{"formula": "magnesium silicide Mg₂Si", "sg": "Fm3̄m, #225", "case": "-1.5% uniaxial strain along [001]", "xc": "PBE", "total energy per atom referenced to zero strain [meV/atom]": 1.667, "uniaxial stress (+ tensile, − compressive) [GPa]": -1.663}
{"formula": "fcc Cu", "case": "-0.75% biaxial strain in the (001) plane", "measured": "unstrained Cu (fcc, Fm-3m): resistivity 1.7 μΩ cm (293 K)", "xc": "r²SCAN", "room-temperature resistivity [μΩ cm]": 1.7}
{"formula": "La₂PSe", "sg": "P4/mmm, #123", "xc": "PBEsol", "ρ [g/cm^3]": 5.981, "mean nearest-neighbour (NN) spacing [Å]": 2.993, "avg. distance from Se to its 6 NNs [Å]": 2.997, "avg. distance from P to its 6 NNs [Å]": 2.997}
{"formula": "Sb2AlP3", "sg": "I-4m2", "xc": "HSE06", "calculated band-gap energy [eV]": 0.00}